DFT results

A surface Ga atom (bonded to 3 N, and to W of the adsorbate; level with the adsorbate-free surface's top heavy atom) beside intact adsorbed W(CO)6 on bare GaN(10-10) (coverage 1.01 per nm²) was studied in PBEsol ΔSCF on r2SCAN+rVV10 geometries (remark: its lab check passed, but had no case like this; at best metastable, as a reacted form is lower), where its XPS chemical shift of Ga 2p3/2 from the substrate component equals 0.91 eV.